| formula | space group | case | functional | remark | result |
|---|---|---|---|---|---|
| 4H-SiC | - | H-P pair (Hᵢ–P_C), quasi-cubic (k) C site, total magnetic moment 0 μB for q = +2 and 1 μB for q = +1, metastable configuration for q = +1 | DFT (r2SCAN) | one charge is never the lowest (negative U); it has rearranged away from the named sites; the pair isn't bound at some charges; from an extrapolated curve; such barriers missed their lab check, and real ones can be far lower | classical e⁻ capture barrier (CCD curve crossing, q_initial = +2) 0.01 eV; non-radiative electron-capture barrier by Marcus theory, starting from charge state +2 0.01 eV |
| wurtzite GaN | P63mc | Zn on Ga's site next to a vacancy of N, net spin 1 μB at charge +1 and 0 μB at charge 0 | hybrid DFT (HSE06) | one charge is never the lowest (negative U); such barriers missed their lab check, and real ones can be far lower | classical e⁻ capture barrier (CCD curve crossing, q_initial = +1) 0.53 eV; non-radiative electron-capture barrier by Marcus theory, starting from charge state +1 0.59 eV; classical hole trapping barrier from configuration-coordinate potential energy curves, defect charge 0 before capture 0.00 eV; Marcus barrier for hole capture in charge state 0 0.00 eV |
| baddeleyite-type HfO₂ | - | Cu-Sc pair (Cuᵢ–Sc_Hf), total magnetic moment 0 μB for q = +2 and 1 μB for q = +1 | DD-r2SCAN | the host also self-traps holes; such barriers missed their lab check, and real ones can be far lower | classical hole trapping barrier from configuration-coordinate potential energy curves, defect charge +1 before capture 0.00 eV; Marcus barrier for hole capture in charge state +1 0.00 eV |
| monoclinic Ga₂O₃ | - | substitutional As on the Ga site, Ga site with O coordination number 6 and average bond distance 2.00 Å, supercell moment 1 μB for charge +1, 0 μB for charge 0, metastable atomic arrangement for charge +1 | DD-r2SCAN | one charge is never the lowest (negative U); such barriers missed their lab check, and real ones can be far lower | classical e⁻ capture barrier (CCD curve crossing, q_initial = +1) 0.16 eV; non-radiative electron-capture barrier by Marcus theory, starting from charge state +1 0.12 eV |